DFT results

Q: What does r2SCAN + SOC give for Heusler-type Mn<sub>3</sub>Si?
A: The μ₀M_spin is 0.26 T.

Task: estimate the r2SCAN + SOC result for intermetallic HfCoNiGa [No. 216].
Answer: μ₀M_spin 0.42 T

Q: What does r2SCAN + SOC give for intermetallic Ti<sub>5</sub>VCo<sub>4</sub> [No. 123]?
A: The μ₀M_spin is 0.11 T.

Task: estimate the r2SCAN + SOC result for intermetallic Ti<sub>4</sub>CoNi [No. 123].
Answer: μ₀M_spin 0.09 T

Q: What does r2SCAN + SOC give for intermetallic Mn<sub>6</sub>CoNi [No. 123]?
A: The μ₀M_spin is 0.80 T.

Q: What does r2SCAN + SOC give for FeZn8 [Immm]?
A: The μ₀M_spin is 0.23 T.

When Co2CrAl (Fm-3m) is measured, the saturation moment per atom is 0.325 μB (approximate value, sample possibly site-disordered).
Task: estimate the r2SCAN + SOC result for full-Heusler Co<sub>2</sub>CrAl.
Answer: μ₀M_spin 0.77 T

Q: What does r2SCAN + SOC give for Co<sub>3</sub>InC (cobalt indium carbide) [No. 221]?
A: The μ₀M_spin is 0.62 T.